DFT results

Li4P2Sr (R-3m), T = 300 K
functional: r2SCAN
frequency below which heat is carried in 100 nm grains (50%): 93 cm-1
frequency below which heat is carried in 100 nm grains (90%): 238 cm-1